DFT results

Sc4N2S3 [C2/c] by r²SCAN => cell volume per atom 16.6 Å³ per atom